gas-phase release of a singly charged fluorine cation from ZrFCl2⁺ to form ZrCl2
functional: ωB97M-V//ωB97X-D3(BJ)
remark: not checked against measurements
fragmentation energy at 0 K: 16.35 eV

P42/nmc tetragonal Hf0.5Zr0.5O2, La on 6.25% of cation sites, compensating O vacancies on 1.56% of O sites, clamped to the polar phase's (111) plane at -2% biaxial strain, in its own lowest orientation, one quasi-random Hf15Zr15La2O63 cell
functional: r2SCAN+rVV10
remark: the tetragonal cell is distorted, and is tetragonal only on average
ECN of La: 7.4
average bond distance of La to its bonded neighbors: 2.434 Å
ECN of Hf: 6.5
average bond distance of Hf to its bonded neighbors: 2.127 Å
ECN of Zr: 6.4
average bond distance of Zr to its bonded neighbors: 2.134 Å

hydroxylated HfO2 (monoclinic) (001), 7.6 bridging OH/nm^2, reaction O-H* + ZnEt2 → O-ZnEt* + C2H6 (first ligand exchange), 1.06 nm² cell
functional: transition-state theory on ωB97M-V//r2SCAN+rVV10
remark: r2SCAN+rVV10 missed its lab check on barriers
log10 r (r in s⁻¹ per free site), from the gas phase at 1 Torr and 300 °C: 4.3
log10 r (r in s⁻¹ per free site), from the gas phase at 1 Torr and 400 °C: 3.6
log10 of the rate coefficient in s⁻¹ for crossing the barrier out of the adsorbed state at 100 °C: 4.0
log10 of the rate coefficient in s⁻¹ for crossing the barrier out of the adsorbed state at 200 °C: 5.8
log10 of the rate coefficient in s⁻¹ for crossing the barrier out of the adsorbed state at 300 °C: 7.0
log10 of the rate coefficient in s⁻¹ for crossing the barrier out of the adsorbed state at 400 °C: 7.8

gas-phase dissociative ionization e⁻ + Ir(hfac) → Ir⁺ + hfac + 2 e⁻, hfac: hexafluoroacetylacetonato
functional: B2GP-PLYP-D3(BJ)//ωB97X-D3(BJ)
remark: not checked against measurements; includes a large, rough spin-orbit shift; a ground state's spin is unsure
thermodynamic threshold (T = 0 K): 12.54 eV